Computed values

Q: What does HSE06 give for Fr3(HSeO4)(SeO4) [Cm]?
A: The calculated least direct gap is 5.50 eV, the calculated band gap with spin-orbit coupling is 5.43 eV and the calculated least direct gap with spin-orbit coupling is 5.50 eV.